DFT results

Ca2YSbO6 (P21/c); r²SCAN; ρ 4.91 g/cc; decomposition energy (negative if stable) -31 meV atom⁻¹; cohesive energy 5.73 eV atom⁻¹
LaZn9Al2 (No. 141); r²SCAN; ρ 6.67 g/cc; decomposition energy (negative if stable) 29 meV atom⁻¹; cohesive energy 2.26 eV atom⁻¹; DOS at EF 0.21 per eV per atom